Computed values

| compound | space group | functional | V/N [Å³ per atom] |
|---|---|---|---|
| Cs2AuP | Cmcm | DFT-r2SCAN | 35.3 |
| Sr4Ti2MoRuO12 | I4/mmm | DFT-HSE06 | 12.0 |